formula & system & method & effective coordination number of zirconium & mean bond length around Zr [angstrom] & effective coordination number of oxygen & mean bond length around O [angstrom] \\
\hline
polar orthorhombic (Pca21) ZrO2 & (001) film at -3% biaxial strain & r2SCAN+rVV10 & 6.8 & 2.122 & 3.4 & 2.120 \\